formula & symmetry & theory & spectral reflectance R(λ) at 450 nm [%] & spectral reflectance R(λ) at 550 nm [%] & spectral reflectance R(λ) at 633 nm [%] & spectral reflectance R(λ) at 650 nm [%] \\
\hline
NiPd$_{2}$Sn$_{4}$ & R$\bar{3}$m & r2SCAN meta-GGA & 66 & 62 & 62 & 61 \\
TiMnFeGe & F$\bar{4}$3m & r2SCAN meta-GGA & 49 & 54 & 56 & 56 \\
FePd3 & I4/mmm & r2SCAN meta-GGA & 66 & 68 & 66 & 66 \\
HfRu3B & Pm-3m & r2SCAN meta-GGA & 51 & 43 & 42 & 42 \\
Ta3Rh4Cu & Pmma & r2SCAN meta-GGA & 55 & 58 & 58 & 58 \\
SrPtZnAl & R3m & r2SCAN meta-GGA & 53 & 64 & 68 & 68 \\
TiPd$_{9}$Al$_{2}$ & P4/mmm & r2SCAN meta-GGA & 60 & 67 & 65 & 64 \\
AgHf$_{4}$Te$_{8}$ & F$\bar{4}$3m & r²SCAN+rVV10 & 32 & 36 & 43 & 42 \\